DFT results

Task: estimate the RPBE//rev-vdW-DF2 result for a layer of adsorbed C2H5 on aluminum-terminated RuAl (100) (1.07 nm² cell) (remark: not checked against measurements; a forced packing, past saturation).
Answer: mean formation energy per adsorbate (10.2 per nm², against CH4(g) and H2(g)) 2.94 eV and mean formation energy per adsorbate (11.2 per nm², against CH4(g) and H2(g)) 3.37 eV

Q: What does rev-vdW-DF2 give for an adlayer of OH on Ni(111) (0.85 nm² cell) (remark: not checked against measurements; at best metastable in rev-vdW-DF2)?
A: The mean formation energy per adsorbate (14.2 per nm², against H2O(g) and H2(g)) is 0.11 eV and the mean formation energy per adsorbate (15.3 per nm², against H2O(g) and H2(g)) is 0.23 eV.

Task: estimate the RPBE//rev-vdW-DF2 result for an adlayer of IrCp on Al/Ir-terminated IrAl(110) (1.02 nm² cell) (remark: not checked against measurements).
Answer: mean formation energy per adsorbate (1.0 per nm², against Ir(s), CH4(g) and H2(g)) 6.50 eV, mean formation energy per adsorbate (2.0 per nm², against Ir(s), CH4(g) and H2(g)) 6.75 eV, mean formation energy per adsorbate (2.9 per nm², against Ir(s), CH4(g) and H2(g)) 6.91 eV and mean formation energy per adsorbate (3.9 per nm², against Ir(s), CH4(g) and H2(g)) 7.12 eV

Q: What does optB88-vdW//rev-vdW-DF2 give for an adlayer of dmpd on Ru(10-15) (1.35 nm² cell, dmpd: 2,4-dimethylpentadienyl) (remark: not checked against measurements)?
A: The mean formation energy per adsorbate (0.7 per nm², against CH4(g) and H2(g)) is 3.18 eV, the mean formation energy per adsorbate (1.5 per nm², against CH4(g) and H2(g)) is 3.38 eV, the mean formation energy per adsorbate (2.2 per nm², against CH4(g) and H2(g)) is 4.29 eV and the mean formation energy per adsorbate (3.0 per nm², against CH4(g) and H2(g)) is 4.82 eV.

Q: What does optB88-vdW//rev-vdW-DF2 give for an adlayer of NH2 on Al/Sc-terminated Al3Sc(111) (1.16 nm² cell) (remark: not checked against measurements)?
A: The mean formation energy per adsorbate (0.9 per nm², against NH3(g) and H2(g)) is -1.10 eV, the mean formation energy per adsorbate (3.4 per nm², against NH3(g) and H2(g)) is -1.10 eV, the mean formation energy per adsorbate (5.2 per nm², against NH3(g) and H2(g)) is -1.01 eV, the mean formation energy per adsorbate (6.9 per nm², against NH3(g) and H2(g)) is -0.97 eV, the mean formation energy per adsorbate (8.6 per nm², against NH3(g) and H2(g)) is -0.95 eV and the mean formation energy per adsorbate (10.3 per nm², against NH3(g) and H2(g)) is -0.93 eV.

Task: estimate the optB88-vdW//rev-vdW-DF2 result for an adlayer of Me-amd on Si-terminated NiSi2(111) (1.15 nm² cell, Me-amd: N,N'-dimethylacetamidinate) (remark: not checked against measurements).
Answer: mean formation energy per adsorbate (0.9 per nm², against CH4(g), NH3(g) and H2(g)) 2.89 eV, mean formation energy per adsorbate (1.7 per nm², against CH4(g), NH3(g) and H2(g)) 2.97 eV, mean formation energy per adsorbate (2.6 per nm², against CH4(g), NH3(g) and H2(g)) 3.08 eV, mean formation energy per adsorbate (3.5 per nm², against CH4(g), NH3(g) and H2(g)) 3.35 eV and mean formation energy per adsorbate (4.3 per nm², against CH4(g), NH3(g) and H2(g)) 3.83 eV

Q: What does RPBE//rev-vdW-DF2 give for CH/W(110) (1.14 nm² cell) (remark: at best metastable in rev-vdW-DF2; lies above a mixture of thinner and denser layers in rev-vdW-DF2)?
A: The mean formation energy per adsorbate (11.4 per nm², against CH4(g) and H2(g)) is 1.07 eV.

Task: estimate the r2SCAN+rVV10//rev-vdW-DF2 result for an adlayer of CH3CH(CH3)O on Al-terminated Al3Ti(110) (1.4 nm² cell) (remark: not checked against measurements; the surface itself rearranges).
Answer: mean formation energy per adsorbate (5.7 per nm², against CH4(g), H2O(g) and H2(g)) 1.24 eV

Q: What does optB88-vdW//rev-vdW-DF2 give for ethylcyclopentadienyl on the Mo(110) surface (1.75 nm² cell) (remark: not checked against measurements)?
A: The mean formation energy per adsorbate (0.6 per nm², against CH4(g) and H2(g)) is 4.55 eV, the mean formation energy per adsorbate (1.1 per nm², against CH4(g) and H2(g)) is 4.54 eV, the mean formation energy per adsorbate (1.7 per nm², against CH4(g) and H2(g)) is 4.59 eV, the mean formation energy per adsorbate (2.3 per nm², against CH4(g) and H2(g)) is 4.66 eV, the mean formation energy per adsorbate (2.9 per nm², against CH4(g) and H2(g)) is 4.82 eV and the mean formation energy per adsorbate (3.4 per nm², against CH4(g) and H2(g)) is 5.22 eV.

Q: What does r2SCAN+rVV10//rev-vdW-DF2 give for an adsorbed CHC layer on Sc/Si-terminated ScSi(010) (lattice constants c < a < b) (1.16 nm² cell) (remark: not checked against measurements; the surface itself rearranges; at best metastable in rev-vdW-DF2; lies above a mixture of thinner and denser layers in rev-vdW-DF2)?
A: The mean formation energy per adsorbate (8.6 per nm², against CH4(g) and H2(g)) is 3.93 eV.

Q: What does RPBE//rev-vdW-DF2 give for an ethylcyclopentadienyl adlayer on the mixed Ni/Si-terminated NiSi(111) surface (1.54 nm² cell) (remark: not checked against measurements)?
A: The mean formation energy per adsorbate (0.6 per nm², against CH4(g) and H2(g)) is 7.40 eV, the mean formation energy per adsorbate (1.3 per nm², against CH4(g) and H2(g)) is 7.46 eV, the mean formation energy per adsorbate (1.9 per nm², against CH4(g) and H2(g)) is 7.49 eV, the mean formation energy per adsorbate (2.6 per nm², against CH4(g) and H2(g)) is 7.53 eV and the mean formation energy per adsorbate (3.2 per nm², against CH4(g) and H2(g)) is 8.08 eV.

Q: What does optB88-vdW//rev-vdW-DF2 give for surface-bound N(CH3)2 on the mixed Al/Rh-terminated (110) plane of RhAl (1.01 nm² cell) (remark: not checked against measurements; the surface itself rearranges; a forced packing, past saturation)?
A: The mean formation energy per adsorbate (6.9 per nm², against CH4(g), NH3(g) and H2(g)) is 2.46 eV.

Task: estimate the RPBE//rev-vdW-DF2 result for SiH/Pt(111) (1.29 nm² cell) (remark: the surface itself rearranges).
Answer: mean formation energy per adsorbate (7.0 per nm², against SiH4(g) and H2(g)) -1.56 eV

Q: What does optB88-vdW//rev-vdW-DF2 give for atomic Si adsorbed on Ni-terminated δ-Ni2Si(100) (axes b < a < c) (1.05 nm² cell) (remark: not checked against measurements)?
A: The mean formation energy per adsorbate (15.3 per nm², against SiH4(g) and H2(g)) is -0.35 eV.

Q: What does r2SCAN+rVV10//rev-vdW-DF2 give for an adlayer of TiCp on Si-terminated C54-TiSi2(111) (1.36 nm² cell) (remark: not checked against measurements; may be too high, as it was run without spin)?
A: The mean formation energy per adsorbate (0.7 per nm², against Ti(s), CH4(g) and H2(g)) is 3.68 eV, the mean formation energy per adsorbate (1.5 per nm², against Ti(s), CH4(g) and H2(g)) is 3.68 eV, the mean formation energy per adsorbate (2.2 per nm², against Ti(s), CH4(g) and H2(g)) is 3.77 eV and the mean formation energy per adsorbate (2.9 per nm², against Ti(s), CH4(g) and H2(g)) is 3.80 eV.

Task: estimate the optB88-vdW//rev-vdW-DF2 result for self-adsorbed atomic Ir on Ir(211) (1.09 nm² cell) (remark: not checked against measurements).
Answer: mean formation energy per adsorbate (0.9 per nm², against Ir(s)) 0.49 eV, mean formation energy per adsorbate (5.5 per nm², against Ir(s)) 0.03 eV, mean formation energy per adsorbate (11.0 per nm², against Ir(s)) 0.04 eV, mean formation energy per adsorbate (16.4 per nm², against Ir(s)) 0.03 eV and mean formation energy per adsorbate (18.3 per nm², against Ir(s)) 0.26 eV